DFT results

Task: estimate the r2SCAN result for Rb2Au2Cd [C2/c].
Answer: smallest principal plasma frequency 2.52 eV, max. eigenvalue of the ωp tensor 4.35 eV, Fermi velocity (RMS average) 6.02 10⁵ m/s, resistivity × mean free path (ρλ) 29.3 10⁻¹⁶ Ω m², ρλ along the best axis 18.3 10⁻¹⁶ Ω m² and ρλ along the worst axis 45.4 10⁻¹⁶ Ω m²

Task: estimate the r2SCAN result for Ag4Y [I4/m].
Answer: smallest principal plasma frequency 4.38 eV, max. eigenvalue of the ωp tensor 4.76 eV, Fermi velocity (RMS average) 6.50 10⁵ m/s, resistivity × mean free path (ρλ) 17.2 10⁻¹⁶ Ω m², ρλ along the best axis 15.1 10⁻¹⁶ Ω m² and ρλ along the worst axis 18.6 10⁻¹⁶ Ω m²

Task: estimate the r2SCAN result for Zr2SeS2 [C2/m].
Answer: smallest principal plasma frequency 2.93 eV, max. eigenvalue of the ωp tensor 4.01 eV, Fermi velocity (RMS average) 4.72 10⁵ m/s, resistivity × mean free path (ρλ) 19.2 10⁻¹⁶ Ω m², ρλ along the best axis 15.8 10⁻¹⁶ Ω m² and ρλ along the worst axis 25.5 10⁻¹⁶ Ω m²

Task: estimate the r2SCAN result for TaCdS2 [P6_3/mmc].
Answer: smallest principal plasma frequency 2.44 eV, max. eigenvalue of the ωp tensor 4.58 eV, Fermi velocity (RMS average) 5.22 10⁵ m/s, resistivity × mean free path (ρλ) 16.3 10⁻¹⁶ Ω m², ρλ along the best axis 12.6 10⁻¹⁶ Ω m² and ρλ along the worst axis 39.9 10⁻¹⁶ Ω m²

Q: What does r2SCAN give for In4Zr3Sc5N4 [P3m1]?
A: The smallest principal plasma frequency is 0.56 eV, the max. eigenvalue of the ωp tensor is 4.54 eV, the ρλ along the best axis is 13.4 10⁻¹⁶ Ω m², the ρλ along the worst axis is 559.7 10⁻¹⁶ Ω m², the Fermi velocity (RMS average) is 5.11 10⁵ m/s and the ωp,mid/ωp,min is 8.1.

Q: What does r2SCAN give for cubic ReO3 [Pm-3m]?
A: The smallest principal plasma frequency is 5.86 eV, the max. eigenvalue of the ωp tensor is 5.86 eV, the Fermi velocity (RMS average) is 9.06 10⁵ m/s, the resistivity × mean free path (ρλ) is 13.0 10⁻¹⁶ Ω m², the ρλ along the best axis is 13.0 10⁻¹⁶ Ω m² and the ρλ along the worst axis is 13.0 10⁻¹⁶ Ω m².

Task: estimate the PBEsol result for Cd2IrLa [Cmcm].
Answer: smallest principal plasma frequency 2.32 eV, max. eigenvalue of the ωp tensor 3.77 eV, Fermi velocity (RMS average) 3.94 10⁵ m/s, resistivity × mean free path (ρλ) 19.0 10⁻¹⁶ Ω m², ρλ along the best axis 15.2 10⁻¹⁶ Ω m² and ρλ along the worst axis 34.1 10⁻¹⁶ Ω m²

Q: What does r2SCAN give for AuCs2 [Cmcm]?
A: The smallest principal plasma frequency is 1.46 eV, the max. eigenvalue of the ωp tensor is 2.29 eV, the Fermi velocity (RMS average) is 3.82 10⁵ m/s, the resistivity × mean free path (ρλ) is 50.6 10⁻¹⁶ Ω m², the ρλ along the best axis is 39.8 10⁻¹⁶ Ω m² and the ρλ along the worst axis is 84.0 10⁻¹⁶ Ω m².

Q: What does PBEsol give for Cu3LiS [P4/nmm]?
A: The smallest principal plasma frequency is 0.61 eV, the max. eigenvalue of the ωp tensor is 3.45 eV, the Fermi velocity (RMS average) is 5.13 10⁵ m/s, the resistivity × mean free path (ρλ) is 35.0 10⁻¹⁶ Ω m², the ρλ along the best axis is 24.0 10⁻¹⁶ Ω m² and the ρλ along the worst axis is 400.6 10⁻¹⁶ Ω m².

Task: estimate the PBE result for Cu4Ru4Ti7 [I4/mmm].
Answer: smallest principal plasma frequency 0.97 eV, max. eigenvalue of the ωp tensor 3.47 eV, Fermi velocity (RMS average) 3.30 10⁵ m/s, resistivity × mean free path (ρλ) 21.0 10⁻¹⁶ Ω m², ρλ along the best axis 14.6 10⁻¹⁶ Ω m² and ρλ along the worst axis 166.2 10⁻¹⁶ Ω m²

Task: estimate the PBE result for Os2VTi [Fm-3m].
Answer: smallest principal plasma frequency 4.34 eV, max. eigenvalue of the ωp tensor 4.34 eV, Fermi velocity (RMS average) 3.30 10⁵ m/s, resistivity × mean free path (ρλ) 9.4 10⁻¹⁶ Ω m², ρλ along the best axis 9.4 10⁻¹⁶ Ω m² and ρλ along the worst axis 9.4 10⁻¹⁶ Ω m²

Q: What does PBEsol give for Ta3AsSe3 [P63/m]?
A: The smallest principal plasma frequency is 1.33 eV, the max. eigenvalue of the ωp tensor is 2.28 eV, the Fermi velocity (RMS average) is 2.71 10⁵ m/s, the resistivity × mean free path (ρλ) is 48.8 10⁻¹⁶ Ω m², the ρλ along the best axis is 28.0 10⁻¹⁶ Ω m² and the ρλ along the worst axis is 77.6 10⁻¹⁶ Ω m².